Computed values

At the r2SCAN+rVV10 level, a 2-atom Nb cluster on Ta(110) (lowest flat-lying form) shows a shortest Nb-Nb distance within the cluster of 2.41 Å, a shortest distance to a surface Ta atom of 2.62 Å, a net Bader charge on the cluster of -0.16 e, a net Hirshfeld spin moment on the cluster of 0.0 μB and an adhesion energy against the free cluster frozen in this shape (positive if bound) of 9.38 eV.